First-principles data

| Crystal | Space group | System | Method | Remark | Result |
|---|---|---|---|---|---|
| gas-phase reaction CoCp(CO) + Si(OH)(OSiH3)3 → CoH(OSi(OSiH3)3)Cp(CO) | - | second reactant: a molecular model of a lone silanol; surface modeled: silica | PW6B95-D3(BJ)//ωB97X-D3(BJ) | not checked against measurements | 298 K activation enthalpy for the triplet channel measured from the separated-reactant asymptote 107.7 kJ/mol |
| bare m-HfO<sub>2</sub>(-111) surface | - | reaction Hf* + 2 In(CH3)3(g) → [2 In in Hf's place, with 2 CH3 adsorbed]* + Hf(CH3)4(g) at a top Hf atom (originally bonded to 6 O), lateral cell area of 1.31 nm² | r2SCAN+rVV10 | not checked against measurements | reaction energy ΔE of the surface conversion 2.42 eV |
| polar orthorhombic (Pca21) Hf0.5Zr0.5O2 with Cd on 3.12% of the cation sites and compensating vacancies on 1.56% of the O sites | - | stress-free, one quasi-random Zr16Hf15CdO63 cell | LDA | not checked against measurements | cell parameter a 5.197 Å; b 4.998 Å; c 5.034 Å |
| asymmetric CSL boundary of fcc Cu with an N interstitial, Σ75, 52.2°, (3 -4 0)/(2 -11 10) | - | site at rank 2 of 90 in descending stability according to a machine-learned interatomic potential, solute atoms per area 1.04 nm⁻² | r²SCAN | not checked against measurements; may depend on the cell's size | segregation energy, E<sub>seg</sub> = E(segregated) − E(most stable site in bulk Cu) -0.73 eV |
| clean Si(001)-2×1, with its top three layers of Ge | - | reaction Si2H6(g) → Si2H5* + H* (dissociative adsorption) at the two atoms of one dimer (bare Ge and bare Ge), 2.36 nm² cell | rev-vdW-DF2//r2SCAN+rVV10 | r2SCAN+rVV10 missed its lab check on barriers | ΔE‡ (from the adsorbed state) 0.63 eV; relative energy of the transition state (zero = separated reactants) 0.17 eV; energy barrier of the reverse step 1.51 eV; overall reaction barrier, maximum energy rise from any state to a subsequent state 0.63 eV |
| rearranged form of amorphous SiO2 with F | - | one impact of a neutral 5 eV F atom, incident along the normal, aimed at a point 0.1 Å from the highest Si atom, on a line that passes 0.89 Å from F 0.8 Å above the top and 0.10 Å from Si 0.4 Å below the top, slab at 0 K | r2SCAN molecular dynamics | not checked against measurements; one trajectory, not a mean; a learned potential made the glass | relaxed depth of the F that stays (below the host's highest atom, negative above it) -1.9 Å; number of the slab's bonds left broken (between the atoms that remain, after relaxing) 1; number of new bonds in the slab (between the atoms that remain, after relaxing) 0.00 |
| bcc Mo(110)/melt-quenched TiN/bcc Mo(110) junction with a TiN thickness of about 15 Å | - | lowest-E of 3 small models, layers in order from the bottom up, parallel close-packed rows | RPBE | the same calculation in r2SCAN missed its lab check; a learned potential made the glass | W<sub>sep</sub> (rigid) at the weakest rigid cut 3.75 J/m2; relaxed work of separation at the weakest rigid cut 2.78 J/m2; rigid work of separation between the lower Mo and the TiN 3.84 J/m2; W<sub>sep</sub> (rigid), TiN to upper Mo 4.91 J/m2 |
| bare NiAl(110) | - | N atom (bonded to 2 C, and to Al of the surface) of intact adsorbed pyridine, coverage 1.08 per nm² | PBEsol ΔSCF on r2SCAN+rVV10 geometries | not checked against measurements | core-level N 1s binding-energy shift (relative to N bonded to 2 C in gaseous pyridine, after adding the adsorbate-free surface's work function) -0.46 eV |
| the reaction SiH2Cl2* → SiHCl2* + H* on Ni/Si-terminated NiSi(111) precovered with 2.6 Si per nm² | - | 1.16 nm² cell | harmonic transition-state theory on optB88-vdW//rev-vdW-DF2 | the same calculation in rev-vdW-DF2 missed its lab check on clean surfaces' barriers | log10 of the rate constant of the forward reaction in s⁻¹ at 200 °C 7.6; log10 of the rate constant of the forward reaction in s⁻¹ at 300 °C 8.3; log10 of the rate constant of the forward reaction in s⁻¹ at 400 °C 8.8; log10 of the reverse rate coefficient in s⁻¹ per surface site at 300 °C, for unit coverages of the reacting species 3.2; log10 of the reactive sticking probability at 300 °C -3.4 |
| Al<sub>2</sub>O<sub>3</sub> (amorphous) | - | reaction Al-O + H2 → Al-H + H-O of one molecule with one Al-O bond, single representative site, initially r(Al–O) = 1.78 Å, 5 O on the attacked Al, 3 Al on the leaving O, angles to the bond 129°/136°, final state (FS) | r2SCAN+rVV10 | a learned potential made the glass; other bonds change too; the attacked bond doesn't fully break | Bader effective charge of the Al being attacked 2.48 e; net atomic charge of the leaving O from Bader analysis -1.56 e; Bader charge on the attacking H atom of the molecule -0.77 e; atoms-in-molecules (AIM) net charge of the transferred hydrogen 0.65 e |
| bare ruthenium(0001) versus amorphous SiO<sub>2</sub>, OH coverage 4.1 nm⁻² | - | initial uptake of tricarbonyl(trimethylenemethane)ruthenium after the inhibitor benzotriazole (100 Pa; a full layer wherever it stays), precursor supplied at 10 Pa | transition-state theory on rev-vdW-DF2//r2SCAN+rVV10 (no better than guessing on published processes) | this method missed its lab check on sticking probabilities; first steps on ideal surfaces, not a film's selectivity; one patch of a glass that a learned potential made; the reference surface relaxed to a lower form; the slab has a lower form; this approach missed its lab check on selectivity; uptake on Ru(0001) is rough; uptake on SiO2 is rough | log10 of the uptake rate ratio of Ru(0001) to SiO<sub>2</sub> at 150 °C 12.2; log10 of the uptake rate ratio of Ru(0001) to SiO<sub>2</sub> at 250 °C 11.0; log10 of the uptake rate ratio of Ru(0001) to SiO<sub>2</sub> at 350 °C 9.3 |
| 3C-silicon carbide | F-43m | Hf<sub>Si</sub> defect, neutral, defect concentration 1 × 10²⁰ cm⁻³ | HSE06 (partly with r2SCAN force constants) + T-matrix and Boltzmann transport | the same calculation in r2SCAN missed its lab check; from a small supercell, whose images affect the defect strongly | κ<sub>L</sub> (300 K, boundary MFP 20 nm) 31.3 W/m-K; κ<sub>L</sub> (300 K, boundary MFP 100 nm) 68.4 W/m-K; κ<sub>L</sub> (300 K, boundary MFP 1000 nm) 103 W/m-K |
| Zr(NMe2)4 adsorbed on bare RuAl(110) | - | coverage 1.00 per nm², intact | r2SCAN+rVV10 | - | substrate deformation energy E<sub>def</sub>,sub 0.46 eV; energy cost of distorting the adsorbate from its free geometry to its adsorbed geometry 1.24 eV; adsorbate-surface interaction energy E<sub>int</sub> at the adsorbed geometry -5.08 eV; non-local dispersion part of the adsorption energy -1.21 eV |
| (La, V) co-doped rutile TiO<sub>2</sub> with 1 La and 1 V on Ti sites in 8 formula units | - | lowest-energy config. found, stress = 0, SG P1, ideal rutile axes, a ≤ b | PBEsol | not checked against measurements; the rutile cell is partly reconstructed; undoped rutile TiO2 comes out much too soft; includes local shifts around the defects | mean Ti polar displacement along the a axis 0.046 Å; mean Ti polar displacement ⟨u<sub>b</sub>⟩ 0.042 Å; polar displacement parallel to c averaged over titanium sites 0.044 Å |
| a 5-layer stack of WSe2 in AbA BcB CaC BcB CbC stacking | - | sites lettered from the bottom, anions in capitals | LDA | not checked against measurements | mean on-site electrostatic potential of layer 2 with respect to that of layer 1 (layers labeled from the bottom) -52.2 mV; mean on-site electrostatic potential of layer 3 with respect to that of layer 2 (layers labeled from the bottom) -63.0 mV; mean on-site electrostatic potential of layer 4 with respect to that of layer 3 (layers labeled from the bottom) 61.7 mV; mean on-site electrostatic potential of layer 5 with respect to that of layer 4 (layers labeled from the bottom) -12.1 mV |
| gaseous SbH2Et | - | name: ethyldihydridoantimony | binary-encounter-Bethe (BEB) theory on Hartree-Fock orbitals with an ωB97M-V threshold | not checked against measurements | electron collisional ionisation rate coefficient in a Maxwellian plasma with kT_e = 2 eV 4.6e-16 m³/s; electron collisional ionisation rate coefficient in a Maxwellian plasma with kT_e = 3 eV 3.2e-15 m³/s; electron collisional ionisation rate coefficient in a Maxwellian plasma with kT_e = 5 eV 1.9e-14 m³/s; electron collisional ionisation rate coefficient in a Maxwellian plasma with kT_e = 10 eV 8.7e-14 m³/s |
| the gas-phase dissociation SrI → Sr + I | - | - | B2GP-PLYP-D3(BJ)//ωB97X-D3(BJ) | not checked against measurements; the neutral has a lower form | BDE at 0 K 3.06 eV |
| SiO<sub>2</sub> on strained Si<sub>0.75</sub>Ge<sub>0.25</sub>(001) lattice-matched in plane to Si | - | Si dangling bond (backed by two Si and one O) (charge +1; 1.0 Å into the Si0.75Ge0.25 from the interface; nearest its centre are Si at 0.0 Å, O at 1.6 Å and Si at 2.3 Å) in a stack | PBEsol on HSE06 geometries | atoms' shifts narrowly missed their lab check; one small model of the interface; the alloy is an ordered stand-in | defect-induced initial-state Si 2p CLS of a single atom at 0.0 Å from the centre of the defect 1.72 eV; defect-induced initial-state O 1s CLS of a single atom at 1.6 Å from the centre of the defect 1.18 eV; defect-induced initial-state Si 2p binding-energy shift for one atom 2.3 Å from the defect center (lower-valued of 2 site types at that distance) 0.59 eV; initial-state ΔBE(Si 2p) due to the defect (single atom, higher ΔBE of 2 site types 2.3 Å from defect center) 0.75 eV; defect-induced initial-state Si 2p CLS of a single atom at 3.2 Å from the centre of the defect 0.60 eV; defect-induced initial-state O 1s CLS of a single atom at 3.2 Å from the centre of the defect 0.52 eV |
| monoclinic zirconium dioxide | - | Be<sub>i</sub> defect, in the lowest-energy configuration along its migration path | PBEsol | not checked against measurements | lowest principal value of the force dipole tensor at defect charge q = +2, Fermi level at the top of the valence band (positive when it dilates the crystal) -5.3 eV; intermediate principal double-force moment of the defect (elastic dipole, positive = expansive), charge +2, Fermi level at the top of the valence band 1.2 eV; largest eigenvalue of the defect force-dipole tensor at charge +2, with the Fermi level at the valence band edge (positive when the defect expands the lattice) 12.6 eV |
| β-silicon nitride | - | Sc<sub>Si</sub> defect, q = -1 | HSE06 | its small supercell probably lowers the symmetry | smallest eigenvalue of the on-site force-constant matrix of Sc 20.3 eV/Å²; middle eigenvalue of the on-site force-constant matrix of Sc 25.4 eV/Å²; on-site force constant of Sc along the stiffest direction 30.8 eV/Å² |
| gas-phase cleavage of the parent ion WO<sub>2</sub>Br⁺ into the fragment ion WOBr⁺ and atomic O | - | - | ωB97M-V//ωB97X-D3(BJ) | not checked against measurements | energy change on dissociation at 0 K 5.95 eV |
| amorphous Si2N2O with 1.7 NH2, 3.4 OH and 3.4 NH per nm² | - | GeCl4 adsorbed, 1.18 nm² cell, gas at 10 Pa | transition-state theory on optB88-vdW//r2SCAN+rVV10 | not checked against measurements; includes a surface proton's move; one patch of a glass that a learned potential made; the slab has a lower form | lg θ<sub>eq</sub> for molecular adsorption at 250 °C, with no reactions considered -6.9 |
| Co(iPr-amd)2 adsorbed on Si-terminated CoSi2(111) | - | iPr-amd: N,N'-diisopropylacetamidinate | optB88-vdW//rev-vdW-DF2 | the same calculation in rev-vdW-DF2 missed its lab check on binding energies | harmonic ΔG<sub>ads</sub> at 200 °C, 10 Pa -1.01 eV; harmonic ΔG<sub>ads</sub> at 300 °C, 10 Pa -0.64 eV; harmonic ΔG<sub>ads</sub> at 400 °C, 10 Pa -0.26 eV |
| gaseous MoCp2(OH)⁺ | - | singlet, cation of: bis(cyclopentadienyl)(hydroxo)molybdenum | ωB97X-D3(BJ) | - | Hirshfeld partial charge on molybdenum 0.60 e; Hirshfeld partial charge on each cyclopentadienyl group 0.26 e; total Hirshfeld charge on the hydroxido ligand -0.12 e |
| gas-phase dissociation AlMe2Et → AlMe2 + C2H5 | - | - | ωB97M-V//ωB97X-D3(BJ) | not checked against measurements | BDE at 0 K 3.36 eV |
| Li<sub>2</sub>AuGa | F-43m | - | r2SCAN + Boltzmann transport with electron-phonon scattering | this method missed its lab check | resistivity due to electron-phonon scattering at 295 K 8.53 micro-ohm cm; electron mean free path λ at 295 K, from the ρλ product and the phonon-limited resistivity 10.5 nm |
| Al3Sc | Pm-3m | N trapped at a vacancy of Al, N next to 3 Al and 2 Sc, including the vacancy's formation, N taken from N2 gas, removed Al referred to the pure element | PBEsol on rescaled r2SCAN geometries | not checked against measurements | solution energy E<sub>sol</sub> excluding zero-point energy 0.25 eV; solution energy including r2SCAN zero-point energy 0.27 eV |
| regular O site near the interface between amorphous InGa<sub>3</sub>Zn<sub>2</sub>O<sub>8</sub> and amorphous Al<sub>2</sub>O<sub>3</sub> on top of it | - | 5.2 Å into the amorphous Al2O3 from interface 1, total charge +1, reaction: O-H → H on another O, sought towards the channel's middle | r²SCAN | one path at one site in one model; the reactants have a lower arrangement; not checked against measurements | energy barrier from the initial state to the transition state 0.48 eV; reaction energy -0.61 eV |
| anatase titanium dioxide | - | Y<sub>Ti</sub> defect, charge -1, atom: O with 2 Ti at 1.91 to 1.93 Å and 1 Y at 2.24 Å, 2.2 Å from the defect | PBEsol ΔSCF on r2SCAN geometries | such values missed their lab check | O 1s core-level binding energy shift from the defect-free crystal -0.31 eV |
| gaseous Mo(C2H4)(CO)2⁺ | - | doublet, cation of: dicarbonyl(ethylene)molybdenum | PBE0-D3(BJ)//ωB97X-D3(BJ) | a ground state's spin is unsure | electronic energy of the quartet relative to the doublet 0.13 eV |
| gas-phase abstraction Rh(acac)3 + OH → Rh(CH3C(O)CHC(CH2)O)(acac)2 + H2O | - | acac: acetylacetonate | ωB97X-D3(BJ) | - | d(C-H) for the reacting bond of reactant 1 1.10 Å; MBO of the reacting C–H bond in reactant 1 0.96; atomic charge of Rh in the first reactant from Hirshfeld population analysis 0.56 e; Hirshfeld (stockholder) charge on the carbon atom at the site of reaction in the first reactant -0.11 e |
| titanium nitride | Fm-3m | shear displacement of 1/6[-1-12] across the (111) slip plane | PBEsol on r2SCAN geometries | not checked against measurements | γ<sub>us</sub> (normal relaxation only) 1680 mJ/m²; GSFE at full slip (normal relaxation only) 1047 mJ/m² |